First-principles data

Task: estimate the r2SCAN+rVV10 result for monoclinic BaLi₂GeTeSe₃ [Cm, No. 8].
Answer: ΔE(VB1–VB2) 0.43 eV

As measured, Ca3B2O6 (R-3c) has a formation enthalpy of -3429.1 kJ/mol (298 K).
Q: What does r2SCAN meta-GGA give for orthorhombic Ca₃B₂O₆ [Pnnm, No. 58]?
A: The formation energy from the elements is -3.1 eV atom⁻¹.